compound  symmetry  case  method  remark  result
CdGa2S2Se2  P1  -  DFT (PBEsol)  -  θD from elastic constants 244.7 K
NiAs-type VS  -  -  vdW-DF3-opt1  -  electronic density of states near the Fermi level (within about 0.2 eV) 0.755 states/eV per atom; average band velocity magnitude at EF 3.605 10⁵ m/s
FePtPdMn  I-4m2  -  DFT (LDA)  -  net magnetization 0.12 Bohr magnetons per atom
In₅Au₃Ag₃Cu  P3m1  -  hybrid DFT (HSE06)  -  electronic density of states near the Fermi level (within about 0.4 eV) 0.333 states/eV per atom
Pd7Sn3  C2/m  +1% biaxial strain in the (001) plane  DFT (PBEsol)  -  volume 16.3 A^3/atom
Sn₂Mn₂Lu  I4/mmm  under biaxial strain of -1.5% in the (100) plane  DFT (r2SCAN)  not the ground state  electronic density of states near the Fermi level (within about 0.2 eV) 0.646 states/eV per atom; maximum local spin moment 3.602 Bohr magnetons
AlCuCo₂  P4/mmm  -  PET-OMat-S (machine-learned potential)  -  GH 73.32 GPa; Hill-averaged Young's modulus 192.4 GPa; C11 323.5 GPa; C12 41.44 GPa; C13 154.8 GPa; C33 189.8 GPa
Co₅B₂  C2/c  -  DFT (r2SCAN)  -  electronic density of states near the Fermi level (within about 0.4 eV) 0.835 states/eV per atom; spin polarization around the Fermi energy -61.02 %; maximum local spin moment 1.508 Bohr magnetons
InBr₃  -  ultrathin sheet  hybrid DFT (HSE06)  doubtful  reciprocal of the direction-averaged inverse hole effective mass 0.930 m_e
Ga₂Pt₃  P3̄m1  -  DFT (PBEsol)  -  volume 16.6 A^3/atom
Mg₃Zr₂Hf  I4/mmm  under biaxial strain of -1% in the (110) plane  DFT (r2SCAN)  -  strain perpendicular to the (110) plane 1.541 %
NiIr  I4₁/amd  -  DFT (PBEsol)  -  softest optical mode frequency at q = 0 (negative if unstable) 151.9 cm-1
W₂NbTa₃C₃  P3m1  25% unlike-species pairs, P3m1 ordering  mBEEF  -  electronic density of states near the Fermi level (within about 0.4 eV) 0.340 states/eV per atom
Ti2IrAl5  C2/m  -  hybrid DFT (HSE06)  -  heat of formation -0.48 eV atom⁻¹
NbW4V5  P4/mmm  -  DFT (PBEsol)  -  bulk modulus B0 244 GPa
TiBr₂Cl  Amm2  (100) biaxial strain, ε∥ = +1%, ε⊥ = 0  rev-vdW-DF2  doubtful: the gap is so narrow that the bands may be crossed or inverted  calculated Eg 0.12 eV